Calculated properties

Ni3Si in Pm-3m, Cu_i migration by RPBE on r2SCAN geometries (remark: not checked against measurements) → migration energy in the (100) plane 0.36 eV, 3D migration barrier 1.17 eV, highest saddle-point energy along the Cu diffusion path relative to bulk Cu 3.88 eV, E_int − E_min, with E_int for the true interstitial and E_min for the lowest-energy form, on a host site 0.25 eV, interstitial migration energy E_m along a path that never takes a substitutional site 0.98 eV
wurtzite GaN co-doped with Sr (25% of cation sites) and Si (25% of cation sites), stress-free, one quasi-random Ga24Sr12Si12N48 cell, single domain by DFT-HSE06 (remark: not checked against measurements; functionals disagree widely) → 33 component of the piezoelectric stress tensor e -0.09 C/m2
wurtzite AlN in P63mc, C on Al's site, net spin 0 μB at charge +1 and 1 μB at charge 0 by DD-r2SCAN (remark: one vibration describes it poorly; the carrier changes its orbital on the way; from an extrapolated curve; such barriers missed their lab check, and real ones can be far lower) → classical electron capture barrier at charge +1 from the configuration coordinate diagram 0.03 eV
third activated complex of the reaction in which H3PO4 splits the silicon–oxygen bond of Si(OH)3-OSi(OH)2F (a cluster mimicking SiO2) in aqueous solution, 3 further explicit waters, etchant at 1 mol/L, associative path; at this point: Si-O breaks and H transfer by ωB97M-V/SMD//B3LYP-D4 → WBI(Si–O_leaving) 0.41, intrinsic atomic orbital partial charge on the central silicon atom 1.89 e, q_IAO(leaving O) -0.95 e
alpha-Al2O3 in R-3c, Ca on Al's site next to Cl on O's site, charge +1, spin 1/2, about C1 symmetry, nucleus: O with 4 Al at 1.84 to 1.98 Å, 2.76 Å from the atom with the most spin by r2SCAN on HSE06 geometries → nuclear quadrupole coupling constant of ¹⁷O 2.04 MHz, integrated spin magnetization in the atom's Voronoi volume 0.030 electrons
wurtzite GaN in P63mc, complex of calcium on the gallium site and manganese on the gallium site (Ca_Ga–Mn_Ga), charge -1, spin 2, about Cs symmetry, nucleus: Ga with 4 N at 1.91 to 1.97 Å, 3.22 Å from the atom with the most spin, mean of 2 alike by DD-PBE0 on HSE06 geometries (remark: the sign means little, as η is near 1) → C_Q(⁶⁹Ga) 9.91 MHz
a Ga dangling bond (backed by two As and one O) near the interface of Al2O3 on Ga-terminated GaAs(001), 0.8 Å into the GaAs from interface 1, the upper cation-terminated (001) face of GaAs against Al2O3, total charge 0, reaction: among the atoms of Ga-H + H′2, a step that breaks Al-H and H-H and forms Ga-H and H-H by r2SCAN+rVV10 (remark: one path at one site in one model; the start was held apart, and is no minimum; not checked against measurements) → initial state (IS) energy with the noninteracting neutral passivated defect and H2 gas molecule as the reference 1.57 eV
O-site C with added H close to the a-SiO2/a-InGaZnO4 interface, 1.7 Å into the amorphous InGaZnO4 from interface 1 by DFT-r2SCAN (remark: one site in one model; one charge is only metastable; the passivant doesn't stay bonded at the defect; includes a wider rearrangement of the stack; its depth differs with its charge; the same calculation in HSE06 missed its lab check) → defect level (+1/0) above E_V of a-InGaZnO4 1.69 eV
Cl on O's site in amorphous In-Ga-Zn oxide (In:Ga:Zn = 1:2:1), mean over sites by DD-PBE0 (remark: a learned potential made the glass; not checked against measurements; a lower hop is often missed; one hop doesn't show how mobile it is) → lowest E_m for one Cl hop, q = +1 2.16 eV
the reaction Co(CH2CHCH2)(CO)3* → Co(CO)3* + CH2CHCH2* on Co/Si-terminated CoSi(100) precovered with 2.6 CH2CHCH2 per nm², 1.56 nm² cell by rev-vdW-DF2 (remark: this method missed its lab check on clean surfaces' barriers; any barrier to entering the layer is left out) → E_TS relative to the gas-phase reactant -0.37 eV
clean W(110) surface, Cl atom (in ClOW; bonded to W, and to W of the surface) of reacted WOCl4 (split into ClOW (on W) and 3 × Cl (on W)), coverage 0.88 per nm² by PBEsol ΔSCF on r2SCAN+rVV10 geometries (remark: not checked against measurements; other products may be lower) → ΔBE(Cl 2p3/2) vs. Cl bonded to W in WOCl4(g) (adsorbate-free surface work function Φ added) -2.04 eV
GeSe2 (amorphous), reaction Ge-Se + H2O → Ge-OH + H-Se of one molecule with one Ge-Se bond, at one 2.34 Å bond picked for a low transition state, with the attacked Ge bonded to 4 Se, and the leaving Se to 2 Ge at an angle of 103° to the bond by PBE0-D3(BJ) on r2SCAN+rVV10 geometries (remark: a learned potential made the glass; the highest of 2 saddles) → calculated zone-center band gap of the transition-state supercell 2.31 eV
hexagonal La2O3 in P-3m1, Hf on La's site next to interstitial O, charge 0, spin 1/2, about Cs symmetry, nucleus: O with 1 O at 2.13 Å and 5 La at 2.42 to 2.97 Å, with the most spin by DFT-HSE06 (remark: this charge is never the stable one) → oxygen-17 hyperfine interaction tensor eigenvalue closest to zero -24.8 MHz, ¹⁷O HFC principal value A_ii (second largest in magnitude) -24.8 MHz, ¹⁷O HFC principal value A_ii (greatest in magnitude) -255 MHz, core-polarisation term of the isotropic ¹⁷O HFCC 67.2 MHz
aqueous cleavage of the Si-O bond of Si(OH)2-O in the ring Si(OH)2O(SiH2O) (a cluster model of strained SiO2) by OH⁻ with N(CH3)4⁺, 3 further explicit waters, etchant at 1 mol/L, its parts already together, associative path by r2SCAN-D4/SMD//B3LYP-D4 (remark: this method missed its lab check) → complexation free energy at 25 °C (reactant complex minus separated reactants) -37.5 kJ mol⁻¹, G(TS1) − ΣG(isolated reactants) at 25 °C (Si–O bond formation and 2 H transfers) -7.5 kJ mol⁻¹, Gibbs free energy of the intermediate (adduct) relative to the separated reactants at 25 °C -55.7 kJ mol⁻¹, Gibbs free energy of TS2 (Si–O bond cleavage) relative to the separated reactants at 25 °C -48.8 kJ mol⁻¹, ΔG_PC relative to isolated reactants (T = 25 °C) -130.3 kJ mol⁻¹
amorphous 1:3:2 indium-gallium-zinc oxide, O atom (bonded to 2 In, 1 Ga and 1 Zn; 3.43 Å from the defect) at an O vacancy (charge 0; the missing O was bonded to 2 In and 1 Ga; nearest metals In at 1.3 Å, In at 1.8 Å, Ga at 2.9 Å, Zn at 3.3 Å and Zn at 3.5 Å) by LAK on r2SCAN geometries (remark: such values missed their lab check; a learned potential made the glass) → C_Q (e²qQ/h) of ¹⁷O -2.59 MHz
amorphous indium zinc oxide with an atomic In:Zn ratio of 1:2, O atom (bonded to 1 In and 3 Zn; 2.91 Å from the defect) at an O vacancy (charge +2; the missing O was bonded to 3 In and 1 Zn; nearest metals In at 2.2 Å, Zn at 2.2 Å, In at 2.5 Å, In at 2.5 Å and Zn at 3.2 Å) by LAK on r2SCAN geometries (remark: such values missed their lab check; a learned potential made the glass; includes a lasting rearrangement of the glass) → C_Q (e²qQ/h) of ¹⁷O 3.45 MHz
α-cristobalite SiO2(101) surface with 4.9 single silanol groups/nm², reaction O-SiH2(NHtBu)* + MeOH → O-SiH2(OMe)* + tBuNH2 (co-reactant's ligand exchange; following O-H* + SiH2(NHtBu)2 → O-SiH2(NHtBu)* + tBuNH2; the grafted Si is bonded to one O of the surface), 1.63 nm² cell by r2SCAN+rVV10 (remark: this method missed its lab check on barriers; a higher saddle may lie on the way; the saddle covers only part of the step) → E(TS) − E(adsorbed reactants) 0.59 eV, transition-state energy relative to the separated reactants -0.27 eV, overall E_a (max. rise from any state to a later state, incl. desorption) 0.72 eV
C interstitial near the nitrided SiO2/4H-SiC interface on the polar (0001) and (000-1) faces, 2.2 Å into the amorphous SiO2 from interface 2, the C face, (000-1), of 4H-SiC against nitrided SiO2, bonded to 1 O + 1 Si at charge +2, bonded to 1 O + 2 Si at charge -2 by DFT-r2SCAN (remark: one site in one model; includes a wider rearrangement of the stack; not converged with the cell's size; the same calculation in HSE06 missed its lab check) → ε(+2/0) − E_VBM, 4H-SiC 0.57 eV
post-reaction complex of the ligand exchange SnCl2 + AlI3 → SnClI + AlClI2 in the gas phase, singlet by ωB97M-V//ωB97X-D3(BJ) (remark: not checked against measurements) → enthalpy minus the summed enthalpies of the isolated reactants, all at 298 K -148.5 kJ mol⁻¹
lone S ad-atom directly on RuAl(110), with no layer in between by rev-vdW-DF2 → nearest-neighbour distance to Ru at the preferred adsorption site 2.29 Å, vertical adatom height in the most favourable adsorption site, referenced to the clean surface's outermost atom 1.67 Å, net Bader charge at the lowest-energy adsorption site -0.75 e, absolute value of the Hirshfeld-projected spin moment on the adatom, most stable site 0.00 μ_B
amorphous indium zinc oxide with an atomic In:Zn ratio of 2:1, O atom (of a hydroxyl; neighbours Zn at 2.08 Å (which has 5 O), In at 2.17 Å (6 O), In at 2.32 Å (6 O); H at 0.981 Å; 0.98 Å from the defect) at interstitial H (charge -1; as a hydroxyl; nearest metals In at 2.2 Å, In at 2.5 Å, Zn at 2.5 Å, In at 2.9 Å and Zn at 3.2 Å) by r2SCAN ΔSCF (remark: a learned potential made the glass; it may ionize in a larger cell; metals trap two of the electrons, and in HSE06 such forms are almost never as stable as charge +1; without the cell's charged background, about 0.2 eV higher per unit of positive charge) → O 1s core-level shift (CLS) from the mean O binding energy in the pristine film 1.17 eV
initially bare Al(100), after adsorbing 9.4 S per nm², 1.27 nm² cell by r2SCAN+rVV10 (remark: a rebuilt layer, which a real surface needn't reach; from a provisional projection) → average back-bond ICOHP to Al before surface modification (bonds that stay intact, surface Al that receives 2 added S) -2.03 eV, ⟨ICOHP⟩ of intact Al–Al backbonds, after modification, surface Al with 2 added S -1.60 eV
clean m-ZrO2(-111), surface Zr atom (bonded to 6 O, and to Cl of the adsorbate; 1.1 Å below the adsorbate-free surface's top heavy atom; one of 2 alike) beside intact adsorbed AlCl3, coverage 0.75 per nm² by r2SCAN on r2SCAN+rVV10 geometries (remark: at best metastable, as a reacted form is lower) → atoms-in-molecules (AIM) charge on Zr in the ground state 2.65 e, Bader charge of Zr with the core hole (hole charge included) 2.68 e
C-type Y2O3, interstitial nickel (Ni_i) by DFT-HSE06 → nearest-neighbour Ni–O distance, charge state +3 1.94 Å, nearest-neighbour Ni–O distance, charge state +2 2.14 Å, nearest-neighbour Ni–O distance, charge state +1 1.89 Å, nearest-neighbour Ni–O distance, charge state 0 1.81 Å, nearest-neighbour Ni–O distance, charge state -1 1.81 Å, nearest-neighbour Ni–O distance, charge state -2 1.81 Å
reaction Ru(cod)(CO)3* → Ru(cod)(CO)2* + CO* on Ru(0001) precovered with 7.5 CO per nm², 1.59 nm² cell, cod: 1,5-cyclooctadiene by optB88-vdW//rev-vdW-DF2 (remark: the same calculation in rev-vdW-DF2 missed its lab check on clean surfaces' barriers; the top lies below the separated reactants or products) → E_TS relative to the gas-phase reactant -3.29 eV
4H-SiC, complex of a carbon-on-silicon antisite defect and phosphorus on the silicon site (C_Si–P_Si), 4H polytype, charge -1, C1 symmetry, atom: the defect's P, with 4 C as neighbours by DFT-r2SCAN (remark: further local modes may be missing) → highest local vibrational mode (LVM) frequency with only this atom allowed to move 580 cm⁻¹, Einstein wavenumber along the intermediate principal axis (all other atoms fixed) 506 cm⁻¹, lowest principal Einstein frequency of the atom with the rest of the lattice held fixed 493 cm⁻¹
Ga on Sn's site in free-standing monolayer SnSe (puckered) by rev-vdW-DF2 (remark: not checked against measurements) → neutral-defect formation energy with μ_Ga from solid Ga and μ_Sn from α-Sn 0.54 eV
HCOOH* → COOH* + H* on Ir(211) precovered with 1.8 CH2CHCH2/nm², 1.09 nm² cell by harmonic transition-state theory on optB88-vdW//rev-vdW-DF2 (remark: the same calculation in rev-vdW-DF2 missed its lab check on clean surfaces' barriers; any barrier to entering the layer is left out) → base-10 logarithm of the reaction probability per incident gas molecule at 300 °C, if not blocked by the layer 0.0
amorphous indium gallium oxide with an atomic In:Ga ratio of 1:1, O atom (neighbours Ga at 1.91 Å (which has 5 O), Ga at 1.93 Å (5 O), In at 2.31 Å (5 O), In at 2.50 Å (6 O); 2.71 Å from the defect) at interstitial H (charge -1; as H on metal; nearest metals In at 1.8 Å, In at 2.1 Å, Ga at 2.7 Å, In at 3.2 Å and Ga at 3.4 Å) by HSE06 on r2SCAN geometries (remark: such values missed their lab check; a learned potential made the glass; usually not the lowest form at this charge; includes a lasting rearrangement of the glass) → C_Q (e²qQ/h) of ¹⁷O -3.73 MHz, electric field gradient asymmetry parameter 0.35
protolysis reaction TaF5(g) + CH3C(O)OH(g) → Ta(CH3C(O)O)F4(g) + HF(g) by transition-state theory with Eckart tunneling on CCSD(T)//ωB97X-D3(BJ) (remark: the same calculation in ωB97M-V missed its lab check on rates; overstated, as the saddle lies below the reactants; its basis overbinds saddles with such heavy atoms, so the barrier is probably too low) → log10 k at 100 °C (high-pressure limit, k in cm³ molecule⁻¹ s⁻¹) -12.0, log10 k at 200 °C (high-pressure limit, k in cm³ molecule⁻¹ s⁻¹) -12.6, log10 k at 300 °C (high-pressure limit, k in cm³ molecule⁻¹ s⁻¹) -13.0, log10 k at 400 °C (high-pressure limit, k in cm³ molecule⁻¹ s⁻¹) -13.2
clean β-Si3N4(0001) slab, Si atom (bonded to H and 3 N, and to N of the surface) of intact adsorbed SiH(NMe2)3, coverage 0.67 per nm² by PBEsol ΔSCF on r2SCAN+rVV10 geometries (remark: its lab check passed, but had no case like this; the surface is metastable, as it has a lower form; at best metastable, as a reacted form is lower) → Si 2p3/2 core-level binding energy (CLBE, from the surface's pre-adsorption vacuum level, aligned to one measured peak) 107.93 eV, E_B(Si 2p3/2) − E_B(substrate Si 2p3/2) 1.21 eV
MoC in P-6m2, Au_i migration by DFT-r2SCAN (remark: not checked against measurements) → migration energy in the (001) plane 2.48 eV, upper-bound activation energy for migration in three dimensions 3.51 eV, highest saddle-point energy along the Au diffusion path relative to bulk Au 13.93 eV, E_int − E_min, with E_int for the true interstitial and E_min for the lowest-energy form, on a host site 1.86 eV, interstitial migration energy E_m along a path that never takes a substitutional site 4.06 eV